(210)-oriented TlBa2NbO6 surface (No. 225) by r²SCAN => valence band maximum below the vacuum level 5.30 eV
(100)-oriented KSc3O5 surface (No. 62) by r²SCAN => valence band maximum below the vacuum level 5.03 eV
BaSrTi2O6 (Fm-3m), (211) surface by r²SCAN => valence band maximum below the vacuum level 6.36 eV
(001)-oriented LiCe2AlV4O16 surface (No. 12) by r²SCAN => valence band maximum below the vacuum level 7.75 eV
Zn2AlPN4 (Pc), (010) surface by r²SCAN => valence band maximum below the vacuum level 5.32 eV
Mg6TiO8 (Cmcm), (120) surface by r²SCAN => valence band maximum below the vacuum level 5.48 eV
(010)-oriented Ba2YInO5 surface (No. 46) by r²SCAN => valence band maximum below the vacuum level 5.27 eV
BiGeSe2I (C2/m), (100) surface by r2SCAN+D4 => valence band maximum below the vacuum level 5.39 eV
(110)-oriented Tl2GeO3 surface (No. 15) by r²SCAN => valence band maximum below the vacuum level 5.22 eV
Cr2VBO6 (Pna21), (100) surface by r²SCAN => valence band maximum below the vacuum level 5.17 eV
(10-1)-oriented BaIrO4 surface (No. 2) by r²SCAN => valence band maximum below the vacuum level 3.90 eV
Cs6PtGa4S10 (P-1), (01-1) surface by r²SCAN => valence band maximum below the vacuum level 3.48 eV
(001)-oriented AgIn3Sb2Te2 surface (No. 115) by r2SCAN+rVV10 => valence band maximum below the vacuum level 5.39 eV
RbBa2AgHg2Se2S2F2 (C2/m), (010) surface by r²SCAN => valence band maximum below the vacuum level 2.86 eV
(101)-oriented Ni8Cr2O11 surface (No. 2) by r2SCAN+U => valence band maximum below the vacuum level 5.13 eV
(103)-oriented Zn2Sn3Ta2O13 surface (No. 2) by r²SCAN => valence band maximum below the vacuum level 7.32 eV